Simulation summary

Task: estimate the GGA-PBEsol result for Mn at the Σ13 (431)[-111] symmetric tilt grain boundary in fcc Cu (one solute atom per 0.98 nm²) (remark: only its sign in r2SCAN was checked against measurements).
Answer: Rice-Wang change in the work of separation per solute atom (negative if embrittling) (solute left where the cleavage finds it) 0.31 eV

Q: What does GGA-PBEsol give for Cu-for-Al substitution at the CSL interface of RuAl(110) and TiN(111) (Ti-terminated) (interfacial solute density of one atom per 1.64 nm², 13:21 surface cells in coincidence at 11.3°, TiN side strained by 1.7% and -1.2%) (remark: the same calculation in r2SCAN missed its lab check; an idealized interface, with no sites tried inside the TiN; the conductor would break within itself first)?
A: The Rice-Wang change in the work of separation per solute atom (negative if embrittling) (solute on the RuAl fracture surface) is 0.27 eV.

Task: estimate the r²SCAN result for Rh(111)/Ru(0001) (coherent interface, interfacial solute: O) (interfacial solute density of one atom per 0.75 nm², 1:1 surface cells in coincidence at 0°, ruthenium layer strained by -0.6% and -0.6%) (remark: this method missed its lab check; an idealized interface, with no sites tried inside the Ru; the host has moments that may be an artifact; the conductor would break within itself first).
Answer: Rice-Wang change in the work of separation per solute atom (negative if embrittling) (solute on the Ru fracture surface) -3.87 eV and change in the work of separation per area (solute on the Ru fracture surface) -0.83 J/m²

Q: What does RPBE give for Sn at the Σ5 (310)/[001] symmetric tilt GB in body-centred cubic Mo (1 solute atom per 0.78 nm²) (remark: only its sign in r2SCAN was checked against measurements)?
A: The Rice-Wang change in the work of separation per solute atom (negative if embrittling) (solute at its most stable site on either fracture surface) is -2.12 eV.

Q: What does GGA-PBEsol give for O-doped Σ3 (112)[1-10] symmetric tilt grain boundary of fcc Rh (1 solute atom per 0.71 nm²) (remark: only its sign in r2SCAN was checked against measurements)?
A: The Rice-Wang change in the work of separation per solute atom (negative if embrittling) (solute left where the cleavage finds it) is -2.27 eV.

Task: estimate the RPBE result for Cl substituting for Mo at the (103)[010] symmetric tilt grain boundary in C11b MoSi2 (one solute atom per 0.99 nm²) (remark: not checked against measurements).
Answer: Rice-Wang change in the work of separation per solute atom (negative if embrittling) (solute at its most stable site on either fracture surface) -5.70 eV

Q: What does r²SCAN give for W at the (20-21)[1-210] symmetric tilt grain boundary in hcp Ru (one solute atom per 0.72 nm²) (remark: only its sign was checked against measurements; the host has moments that may be an artifact)?
A: The Rice-Wang change in the work of separation per solute atom (negative if embrittling) (solute at its most stable site on either fracture surface) is -0.20 eV and the change in the work of separation per area (solute at its most stable site on either fracture surface) is -0.04 J/m².

Q: What does RPBE give for cobalt substituting for aluminum at the Σ5 (310)[001] symmetric tilt grain boundary in θ-CuAl2 (1 solute atom per 0.91 nm²) (remark: not checked against measurements; a lower, rearranged form isn't counted)?
A: The Rice-Wang change in the work of separation per solute atom (negative if embrittling) (solute left where the cleavage finds it) is 0.61 eV.

Q: What does RPBE give for interstitial hydrogen at the (113)[1-10] Σ11 symmetric tilt grain boundary of fluorite CoSi2 (1 solute atom per 0.94 nm²) (remark: not checked against measurements; the fracture surfaces are metastable)?
A: The Rice-Wang change in the work of separation per solute atom (negative if embrittling) (solute at its most stable site on either fracture surface) is -0.75 eV.

Q: What does RPBE give for the Σ5 (310)[001] symmetric tilt coincidence-site-lattice boundary in CsCl-type RhAl with Mo occupying the Rh site (1 solute atom per 0.84 nm²) (remark: not checked against measurements)?
A: The Rice-Wang change in the work of separation per solute atom (negative if embrittling) (solute at its most stable site on either fracture surface) is 0.83 eV.

Q: What does RPBE give for S-for-Si substitution at the (101) twin interface in MnP-type NiSi (1 solute atom per 1.01 nm²) (remark: not checked against measurements; the fracture surfaces are metastable)?
A: The Rice-Wang change in the work of separation per solute atom (negative if embrittling) (solute at its most stable site on either fracture surface) is -2.23 eV.

Task: estimate the RPBE result for interstitial O at a Σ9 (221)[1-10] symmetric tilt grain boundary in CsCl-prototype NiAl (1 solute atom per 0.74 nm²) (remark: not checked against measurements; the cut leaves faces that lie above the crystal's plain ones).
Answer: Rice-Wang change in the work of separation per solute atom (negative if embrittling) (solute at its most stable site on either fracture surface) -1.00 eV

Task: estimate the r²SCAN result for B impurity at the Σ5 (310)[001] symmetric tilt grain boundary in face-centered cubic Ir (1 solute atom per 0.94 nm²) (remark: only its sign was checked against measurements).
Answer: Rice-Wang change in the work of separation per solute atom (negative if embrittling) (solute left where the cleavage finds it) -0.29 eV and change in the work of separation per area (solute left where the cleavage finds it) -0.05 J/m²

Task: estimate the GGA-PBEsol result for the Σ5 (310)[001] symmetric tilt coincidence-site-lattice boundary in CsCl-type RuAl with Zn occupying the Ru site (1 solute atom per 0.84 nm²) (remark: not checked against measurements).
Answer: Rice-Wang change in the work of separation per solute atom (negative if embrittling) (solute at its most stable site on either fracture surface) -1.14 eV

Task: estimate the r²SCAN result for interstitial N at the coincidence interface of tetragonal MoSi2(110) with Ti(0001) (interfacial solute density of one atom per 0.71 nm², 4:9 surface cells in coincidence at 0.1°, titanium layer strained by 2.8% and 2.5%) (remark: this method missed its lab check; an idealized interface, with no sites tried inside the Ti; the conductor would break within itself first).
Answer: Rice-Wang change in the work of separation per solute atom (negative if embrittling) (solute on the Ti fracture surface) -0.59 eV and change in the work of separation per area (solute on the Ti fracture surface) -0.13 J/m²